Computed values

Q: What does r2SCAN meta-GGA give for a disordered solid solution of CuAl0.893B0.107Se2 [No. 122]?
A: The volume is 21.1 Å³/atom.

Task: estimate the DD-RSH-CAM result for a La interstitial in BaLa2O4 [No. 227].
Answer: transition level above valence band (+3/+2) 5.20 eV and transition level below conduction band (+3/+2) 1.00 eV

Q: What does r2SCAN+rVV10 with HSE06 band edges give for Se vacancy in Ge4TeSe3 [Pmn21] (site 2a at 0 0.76 0.03) (remark: further charges may be stable; By its imaginary polar vibration the perfect crystal would distort at 0 K, and these numbers are for the undistorted form)?
A: The transition level above valence band (+2/-2) is 0.10 eV and the transition level below conduction band (+2/-2) is 0.78 eV.

Q: What does r2SCAN meta-GGA give for the (0001) surface of PdAs2O6 (palladium(II) metaarsenate) [No. 162] (top layer half a layer of Pd, then 3 O)?
A: The surface energy is 0.93 J/m2.

Q: What does r2SCAN+rVV10 with HSE06 band edges give for an Ag vacancy in AgAlTeSe [No. 24]?
A: The transition level above valence band (0/-1) is 0.10 eV and the transition level below conduction band (0/-1) is 1.97 eV.

Task: estimate the PBE0 result for S substituting for O complexed with an O vacancy in quartz (silicon(IV) oxide) [No. 154].
Answer: binding energy (positive if they attract) (S_O(0) + v_O(0) → S_O–v_O(0)) 0.43 eV and binding energy (positive if they attract) (S_O(0) + v_O(-1) → S_O–v_O(-1)) 0.63 eV

Task: estimate the r2SCAN meta-GGA result for the Sr2YbSbO6(010) surface [No. 14] (top layer O, then O and SrO, from the bulk band edges).
Answer: electron affinity 5.05 eV

Q: What does r2SCAN+rVV10 give for CaRuB [No. 129]?
A: The layer strain when freed is 1.0 %, the layer spacing in the crystal is 7.96 Å and the shortest contact between layers is 4.41 Å.

Task: estimate the r2SCAN+rVV10 with HSE06 band edges result for Ga vacancy in GaAl3Sb4 [P-43m] (in the growth that favours it most) (remark: further charges may be stable).
Answer: formation energy with Fermi level at valence band top (charge -3) 4.40 eV

Task: estimate the r2SCAN+rVV10 result for Sn2SbSe6 [No. 12].
Answer: exfoliation energy 18.1 meV/Å², exfoliation energy 77 meV/atom, layer states at Fermi level 0.20 per eV per atom, layer work function 5.54 eV and layer thickness between outermost nuclei 3.24 Å

Task: estimate the HSE06 hybrid DFT result for the (11-20) surface of Rb2Se2 [P-62m] (ending in Rb over 2 Rb and 6 Se, from the bulk band edges).
Answer: ionization energy 3.16 eV

Q: What does r2SCAN meta-GGA give for the MoCoP(001) surface [No. 62] (top layer Mo, then P)?
A: The work function is 4.15 eV.

Q: What does r2SCAN with HSE06 band edges give for an In antisite on the Ag site in spinel AgIn5S8 (at the allowed chemical potentials that minimize its formation energy) (remark: further charges may be stable; Its formation energy is below zero at every Fermi level, so either the crystal takes up this defect in bulk, or a competing phase that would limit it isn't listed)?
A: The formation energy with Fermi level at valence band top (charge +2) is -2.96 eV, the formation energy with Fermi level at valence band top (charge +1) is -2.06 eV and the formation energy with Fermi level at valence band top (charge 0) is -1.12 eV.

Task: estimate the r2SCAN+rVV10 with HSE06 band edges result for a Te vacancy in Na14Mg2Te9 [No. 147] (crystallographic site 1a located at 0, 0, 0) (remark: further charges may be stable).
Answer: emission width at 300 K (hole capture at charge +1) 0.45 eV

Task: estimate the r2SCAN meta-GGA result for the V9S8(010) surface [No. 1] (top layer 2 S, then V, from the bulk band edges).
Answer: ionization energy 5.08 eV

Task: estimate the r2SCAN meta-GGA result for beta-niobium monohydride.
Answer: formation energy -0.28 eV/atom

Task: estimate the DD-RSH-CAM result for N substituting for O in YCuOSe [No. 129].
Answer: transition level above valence band (0/-1) 0.04 eV and transition level below conduction band (0/-1) 2.97 eV

Q: What does r2SCAN meta-GGA give for the BaSnGeO5(110) surface [No. 15] (top layer O, then Ba, from the bulk band edges)?
A: The electron affinity is 4.38 eV.

Q: What does DD-RSH-CAM give for Mg substituting for Sc in wolframite-type scandium orthoniobate (remark: further charges may be stable)?
A: The zero phonon line (electron capture at charge 0) is 4.45 eV, the relaxation energy (electron capture at charge 0) is 1.68 eV, the mean phonon energy (electron capture at charge 0) is 56 meV, the lower bound on the Huang Rhys factor (electron capture at charge 0) is 30.0, the classical barrier to nonradiative capture (electron capture at charge 0) is 1.13 eV and the emission peak if radiative (electron capture at charge 0) is 2.76 eV.

Task: estimate the r2SCAN meta-GGA result for the (100) surface of YMgCu4 [F-43m] (ending in Y over 2 Cu).
Answer: work function 2.79 eV

Task: estimate the r2SCAN meta-GGA result for a disordered solid solution of Mn2.5V2.5SiB2 [No. 140].
Answer: mean sizes of spin moments in atomic spheres (V) 0.32 μB, mean sizes of spin moments in atomic spheres (Mn) 2.18 μB, mean sizes of spin moments in atomic spheres (Si) 0.06 μB and mean sizes of spin moments in atomic spheres (B) 0.07 μB

Q: What does r2SCAN meta-GGA give for a disordered solid solution of Nb3Sn0.25Rh0.75 [No. 223]?
A: The mixing energy is 13.0 meV/atom, the interaction parameter is 0.277 eV per shared site, the net spin moment is 0.00 μB/atom, the density is 9.18 g/cm³ and the volume above Vegard's law is -0.1 %.

Task: estimate the r2SCAN with HSE06 band edges result for a F vacancy in Na4AgF5 [No. 71] (Wyckoff position 4j (0.5, 0, 0.11)) (remark: further charges may be stable).
Answer: unpaired electrons (charge +1) 0.00, unpaired electrons (charge 0) 1 and unpaired electrons (charge -1) 0.00

Task: estimate the r2SCAN meta-GGA result for the CaCu5-type YbNi5(10-11) surface (top layer YbNi2, then Ni).
Answer: work function 3.70 eV

Task: estimate the r2SCAN with HSE06 band edges result for Ni on Ga's site in Ga3AlN4 [Cm] (site 2a at 0 0 0, in the growth that favours it most) (remark: further charges may be stable).
Answer: formation energy with Fermi level in mid gap 3.31 eV

Q: What does HSE06 hybrid DFT give for the NbVO4(100) surface [No. 109] (top layer O, then NbVO2, from the bulk band edges)?
A: The electron affinity is 4.63 eV.

Q: What does r2SCAN+rVV10 with HSE06 band edges give for a S antisite on the Zn site in Zn5Te4S [No. 44] (crystallographic site 2a located at 0, 0, 0) (remark: further charges may be stable)?
A: The transition level above valence band (0/-1) is 1.09 eV, the transition level below conduction band (0/-1) is 0.87 eV, the transition level above valence band (-1/-2) is 1.16 eV and the transition level below conduction band (-1/-2) is 0.81 eV.

Task: estimate the r2SCAN+U result for the BaLa2NiO5(100) surface [No. 71] (top layer BaLa2NiO5, then BaLa2NiO5, from the bulk band edges).
Answer: electron affinity 1.19 eV

Q: What does r2SCAN meta-GGA give for the orthorhombic zirconium phosphate tungstate(100) surface (top layer O, then O, O and P, from the bulk band edges)?
A: The electron affinity is 4.30 eV.

Task: estimate the r2SCAN+rVV10 result for the Al2Te2Se(130) surface [No. 44] (top layer Al, then Te, from the bulk band edges).
Answer: ionization energy 6.50 eV

Task: estimate the r2SCAN meta-GGA result for a neutral O vacancy in CaZn2Si2O7·H2O [Aea2] (site 4a at 0 0 0.27, O-rich).
Answer: unrelaxed formation energy 6.47 eV and change of net moment 0.0 μB

Q: What does HSE06 hybrid DFT give for Pb substituting for Bi in BaBi2B4O10 [No. 14] (crystallographic site 4e, x/a = 0.27, y/b = 0.65, z/c = 0.63)?
A: The transition level above valence band (+1/0) is 0.89 eV, the transition level below conduction band (+1/0) is 3.81 eV, the transition level above valence band (0/-1) is 1.18 eV and the transition level below conduction band (0/-1) is 3.52 eV.